DFT results

With B3LYP-D4/C-PCM, we obtain for the first transition state in the aqueous cleavage of the Si-O bond of Si(CH3)3-OSiH3 (a cluster model of a low-k organosilicate) by OH⁻ with N(CH3)4⁺ (3 further explicit waters, etchant at 1 mol/L, its parts already together, associative path; at this point: Si-O forms) a length of the Si–O bond to the leaving group of 1.752 Å, an imag. freq. (abs. value) of 122 cm-1, a forming Si–O bond distance of 2.374 Å and an angle between the forming bond and the leaving-group bond of 176 degrees.
With PBE0-D3(BJ)//ωB97X-D3(BJ), we obtain for gaseous SbF (name: antimony monofluoride) (remark: not checked against measurements) a vertical ionization energy of 8.73 eV, an ionization energy (adiabatic) of 8.67 eV, an EA_vert of 1.19 eV, an EA_ad of 1.27 eV and a vertical detachment energy of the anion of 1.33 eV.